[DFT (PBE)] Bi₂Sb₄Se₃Te₆, Sn on the Sb site (site 1 of 2) in a sheet, doped with 12.5% tin: height between the outermost atoms = 7.239 Å, mean distance from the doped site to its 6 nearest neighbours = 3.017 Å, change in area per atom = -0.026 %